Calculated properties

r2SCAN+rVV10//rev-vdW-DF2 gives the reaction Ru(dmbd)(CO)3* + O* → Ru(dmbd)(CO)2* + CO2* on Ru(0001) precovered with 5.0 O per nm² (1.59 nm² cell, dmbd: 2,3-dimethylbutadiene) (remark: the same calculation in rev-vdW-DF2 missed its lab check on clean surfaces' barriers; only an estimate, as no saddle converged; the clean surface's cell may differ in width; the clean surface's value is doubtful) a transition-state destabilisation relative to the clean surface, both energies referenced to the gas (positive = less stable) of 1.50 eV.